According to r²SCAN, an O atom (bonded to 3 Ga; 2.93 Å from the defect) at an O vacancy (charge +2; the missing O was bonded to 1 In and 2 Ga; nearest metals Ga at 2.3 Å, Ga at 2.3 Å, Ga at 2.6 Å, Ga at 2.8 Å and In at 3.1 Å) in amorphous In-Ga oxide (In:Ga = 1:1) (remark: such values missed their lab check; a learned potential made the glass) has a ¹⁷O quadrupole coupling constant (C_Q) of 6.54 MHz and an electric-field-gradient (EFG) asymmetry η of 0.28.
At the HSE06 on r2SCAN geometries level, an O atom (bonded to 2 In and 1 Ga at 1.82 to 2.12 Å) in a-InGaZnO4 cooled at a rate of 270 × 10¹² K/s (non-defective cell, melt-quench realization 6) (remark: such values missed their lab check; a learned potential made the glass) shows a ¹⁷O quadrupole coupling constant (C_Q) of 5.73 MHz.
At the HSE06 on r2SCAN geometries level, an O atom (bonded to 2 In and 2 Zn; 2.80 Å from the defect) at an O vacancy (charge +2; the missing O was bonded to 2 In and 2 Zn; nearest metals Zn at 2.3 Å, In at 2.4 Å, Zn at 2.5 Å, In at 2.6 Å and Zn at 3.0 Å) in amorphous In-Ga-Zn oxide (In:Ga:Zn = 5:1:6) (remark: such values missed their lab check; a learned potential made the glass) shows a ¹⁷O quadrupole coupling constant (C_Q) of -2.27 MHz.
According to r2SCAN with semicore states, an O atom (bonded to 3 Zn at 1.89 to 1.91 Å) in amorphous In-Zn oxide (In:Zn = 1:2) (defect-free, quenched sample 2) (remark: such values missed their lab check; a learned potential made the glass) has a ¹⁷O quadrupole coupling constant (C_Q) of 3.91 MHz.